Calculated properties

At the DD-PBE0 on HSE06 geometries level, a complex of substitutional lanthanum on the zirconium site and substitutional silicon on the zirconium site in monoclinic ZrO2 (charge 0, spin 1/2, about C1 symmetry, nucleus: Zr with 7 O at 2.03 to 2.24 Å, 2.22 Å from the atom with the most spin) (remark: a lower, rearranged state exists; the isotropic part lacks core polarization) shows a ⁹¹Zr anisotropic hyperfine coupling constant b (A∥ = a + 2b) of 0.47 MHz.